Calculated properties

DFT-r2SCAN predicts that In$_5$S$_7$ [C2/m] has a volume of 22.9 Å³ per atom.